{"compound": "InSbSe₄", "space_group": "P2/m", "system": "temperature: 300", "method": "Boltzmann equation in r2SCAN+rVV10", "remark": "without scattering by electrons", "average lattice thermal conductivity at 300 K from the Boltzmann transport equation with r2SCAN [W/m-K]": 4.54, "lattice thermal conductivity along the least conductive direction at 300 K (BTE, r2SCAN) [W/m-K]": 1.09, "max-to-min anisotropy ratio of the phonon thermal conductivity at 300 K from r²SCAN BTE calculations": 6.26}
{"compound": "Cu₂CdSiTe₂Se₂", "space_group": "C2", "system": "temperature: 300", "method": "Boltzmann equation in r2SCAN", "average lattice thermal conductivity at 300 K from the Boltzmann transport equation with r2SCAN [W/m-K]": 3.44, "lattice thermal conductivity along the least conductive direction at 300 K (BTE, r2SCAN) [W/m-K]": 3.14, "max-to-min anisotropy ratio of the phonon thermal conductivity at 300 K from r²SCAN BTE calculations": 1.16, "mean phonon Γ/ω at 300 K (r2SCAN BTE) [%]": 2.48, "proportion of κL due to wave-like phonon tunnelling at 300 K (Boltzmann equation, r2SCAN) [%]": 2.45}
{"compound": "MgMnTe2", "space_group": "I-42d", "system": "temperature: 300", "method": "Boltzmann equation in r2SCAN", "remark": "without scattering by spins", "average lattice thermal conductivity at 300 K from the Boltzmann transport equation with r2SCAN [W/m-K]": 12.17, "lattice thermal conductivity along the least conductive direction at 300 K (BTE, r2SCAN) [W/m-K]": 11.89, "max-to-min anisotropy ratio of the phonon thermal conductivity at 300 K from r²SCAN BTE calculations": 1.04}
{"compound": "kesterite Cu2ZnGeS4", "space_group": "I-4", "system": "temperature: 300", "method": "Boltzmann equation in r2SCAN", "average lattice thermal conductivity at 300 K from the Boltzmann transport equation with r2SCAN [W/m-K]": 8.25, "lattice thermal conductivity along the least conductive direction at 300 K (BTE, r2SCAN) [W/m-K]": 8.23, "max-to-min anisotropy ratio of the phonon thermal conductivity at 300 K from r²SCAN BTE calculations": 1.00, "mean phonon Γ/ω at 300 K (r2SCAN BTE) [%]": 2.85, "proportion of κL due to wave-like phonon tunnelling at 300 K (Boltzmann equation, r2SCAN) [%]": 1.71}
{"compound": "ordered Mg₀.₈Cd₀.₂Se", "space_group": "I4̄", "system": "temperature: 300", "method": "Boltzmann equation in r2SCAN+rVV10", "average lattice thermal conductivity at 300 K from the Boltzmann transport equation with r2SCAN [W/m-K]": 7.20, "lattice thermal conductivity along the least conductive direction at 300 K (BTE, r2SCAN) [W/m-K]": 6.47, "max-to-min anisotropy ratio of the phonon thermal conductivity at 300 K from r²SCAN BTE calculations": 1.17, "mean phonon Γ/ω at 300 K (r2SCAN BTE) [%]": 0.84, "proportion of κL due to wave-like phonon tunnelling at 300 K (Boltzmann equation, r2SCAN) [%]": 1.33}
{"compound": "Pt₃Se₄", "space_group": "R3̄m", "method": "Boltzmann equation in r2SCAN+D4", "remark": "without scattering by electrons; metallic, and in good metals electrons carry most of the heat; the lattice part leaves out scattering by electrons, so may be too high", "average lattice thermal conductivity at 300 K from the Boltzmann transport equation with r2SCAN [W/m-K]": 18.73, "lattice thermal conductivity along the least conductive direction at 300 K (BTE, r2SCAN) [W/m-K]": 1.80, "κ_lat anisotropy (most conductive over least conductive direction) at T = 300 K in r2SCAN with a dispersion correction": 15.1}
{"compound": "Mg2CdTe3", "space_group": "Imm2", "system": "temperature: 300", "method": "Boltzmann equation in r2SCAN+rVV10", "average lattice thermal conductivity at 300 K from the Boltzmann transport equation with r2SCAN [W/m-K]": 5.39, "lattice thermal conductivity along the least conductive direction at 300 K (BTE, r2SCAN) [W/m-K]": 4.99, "max-to-min anisotropy ratio of the phonon thermal conductivity at 300 K from r²SCAN BTE calculations": 1.24, "average frequency-normalised phonon broadening at 300 K from r2SCAN including dispersion interactions [%]": 1.2, "relative coherence contribution to the lattice thermal conductivity at 300 K (dispersion-corrected r2SCAN) [%]": 1.00}
{"compound": "Rb₂Ti₂O₅ (rubidium dititanate)", "space_group": "C2/m", "system": "temperature: 300", "method": "Boltzmann equation in r2SCAN", "average lattice thermal conductivity at 300 K from the Boltzmann transport equation with r2SCAN [W/m-K]": 1.88, "lowest directional κL at 300 K (r2SCAN) [W/m-K]": 1.15, "ratio of the largest to the smallest principal lattice thermal conductivity at 300 K calculated with r2SCAN": 2.22, "r2SCAN average phonon linewidth-to-frequency ratio at 300 K [%]": 5.2, "proportion of κL due to wave-like phonon tunnelling at 300 K (Boltzmann equation, r2SCAN) [%]": 15.95}
{"compound": "Cd₃BeTe₄", "space_group": "I4̄2m", "system": "temperature: 300, grain: 20", "method": "Boltzmann equation in r2SCAN+rVV10", "average lattice thermal conductivity at 300 K from the Boltzmann transport equation with r2SCAN [W/m-K]": 4.07, "lattice thermal conductivity along the least conductive direction at 300 K (BTE, r2SCAN) [W/m-K]": 3.51, "max-to-min anisotropy ratio of the phonon thermal conductivity at 300 K from r²SCAN BTE calculations": 1.24, "mean phonon Γ/ω at 300 K (r2SCAN BTE) [%]": 1.18, "proportion of κL due to wave-like phonon tunnelling at 300 K (Boltzmann equation, r2SCAN) [%]": 1.95, "average κ_lat (r2SCAN+vdW, 300 K, grain size 20 nm) [W/m-K]": 1.14}
{"compound": "SrMg3SiN4", "space_group": "Cm", "system": "temperature: 300, grain: 20", "method": "Boltzmann equation in r2SCAN", "average lattice thermal conductivity at 300 K from the Boltzmann transport equation with r2SCAN [W/m-K]": 9.60, "lattice thermal conductivity along the least conductive direction at 300 K (BTE, r2SCAN) [W/m-K]": 6.65, "max-to-min anisotropy ratio of the phonon thermal conductivity at 300 K from r²SCAN BTE calculations": 2.05, "mean phonon Γ/ω at 300 K (r2SCAN BTE) [%]": 1.24, "proportion of κL due to wave-like phonon tunnelling at 300 K (Boltzmann equation, r2SCAN) [%]": 2.62, "r²SCAN κl,avg at T = 300 K and grain size d = 20 nm [W/m-K]": 4.05}
{"compound": "CuZn2InSe4", "space_group": "I-42m", "method": "Boltzmann equation in r2SCAN", "average lattice thermal conductivity at 300 K from the Boltzmann transport equation with r2SCAN [W/m-K]": 8.24, "lattice thermal conductivity along the least conductive direction at 300 K (BTE, r2SCAN) [W/m-K]": 8.23, "max-to-min anisotropy ratio of the phonon thermal conductivity at 300 K from r²SCAN BTE calculations": 1.01, "mean phonon Γ/ω at 300 K (r2SCAN BTE) [%]": 1.83, "proportion of κL due to wave-like phonon tunnelling at 300 K (Boltzmann equation, r2SCAN) [%]": 1.75}
{"compound": "CuMgInTe₃", "space_group": "C222₁", "system": "temperature: 300", "method": "Boltzmann equation in r2SCAN", "average lattice thermal conductivity at 300 K from the Boltzmann transport equation with r2SCAN [W/m-K]": 6.40, "lattice thermal conductivity along the least conductive direction at 300 K (BTE, r2SCAN) [W/m-K]": 5.31, "max-to-min anisotropy ratio of the phonon thermal conductivity at 300 K from r²SCAN BTE calculations": 1.35, "mean phonon Γ/ω at 300 K (r2SCAN BTE) [%]": 1.38, "proportion of κL due to wave-like phonon tunnelling at 300 K (Boltzmann equation, r2SCAN) [%]": 1.60}
{"compound": "delafossite copper gallium oxide", "space_group": "R3̄m", "system": "temperature: 300", "method": "Boltzmann equation in r2SCAN", "average lattice thermal conductivity at 300 K from the Boltzmann transport equation with r2SCAN [W/m-K]": 29.95, "lowest directional κL at 300 K (r2SCAN) [W/m-K]": 23.54, "ratio of the largest to the smallest principal lattice thermal conductivity at 300 K calculated with r2SCAN": 1.82, "r2SCAN average phonon linewidth-to-frequency ratio at 300 K [%]": 1.7, "proportion of κL due to wave-like phonon tunnelling at 300 K (Boltzmann equation, r2SCAN) [%]": 0.47}
{"compound": "Ba2Sc2O5", "space_group": "Ima2", "system": "temperature: 300", "method": "Boltzmann equation in r2SCAN", "average lattice thermal conductivity at 300 K from the Boltzmann transport equation with r2SCAN [W/m-K]": 3.19, "lowest directional κL at 300 K (r2SCAN) [W/m-K]": 2.71, "ratio of the largest to the smallest principal lattice thermal conductivity at 300 K calculated with r2SCAN": 1.41, "r2SCAN average phonon linewidth-to-frequency ratio at 300 K [%]": 3.5, "proportion of κL due to wave-like phonon tunnelling at 300 K (Boltzmann equation, r2SCAN) [%]": 14.38}
{"compound": "Ga₄GeSb₂Se", "space_group": "I4̄", "system": "temperature: 300", "method": "Boltzmann equation in r2SCAN", "average lattice thermal conductivity at 300 K from the Boltzmann transport equation with r2SCAN [W/m-K]": 10.05, "lattice thermal conductivity along the least conductive direction at 300 K (BTE, r2SCAN) [W/m-K]": 9.20, "max-to-min anisotropy ratio of the phonon thermal conductivity at 300 K from r²SCAN BTE calculations": 1.14, "mean phonon Γ/ω at 300 K (r2SCAN BTE) [%]": 0.92, "proportion of κL due to wave-like phonon tunnelling at 300 K (Boltzmann equation, r2SCAN) [%]": 0.87}
{"compound": "Ag2HgSnTe4", "space_group": "I-4", "system": "temperature: 300", "method": "Boltzmann equation in r2SCAN+rVV10", "remark": "without scattering by electrons", "average lattice thermal conductivity at 300 K from the Boltzmann transport equation with r2SCAN [W/m-K]": 0.59, "lattice thermal conductivity along the least conductive direction at 300 K (dispersion-corrected r2SCAN) [W/m-K]": 0.53, "κ_lat anisotropy (most conductive over least conductive direction) at T = 300 K in r2SCAN with a dispersion correction": 1.17}